First-principles data

Au₂Sn in Pnma; r2SCAN; states at the Fermi level per eV per atom of its element (Au 5d) 0.090; states at the Fermi level per eV per atom of its element (Sn 5s) 0.098; states at the Fermi level per eV per atom of its element (Sn 5p) 0.43
Hf2Zn in I4/mmm; r2SCAN; states at the Fermi level per eV per atom of its element (Hf 5d) 0.75; states at the Fermi level per eV per atom of its element (Zn 3d) 0.015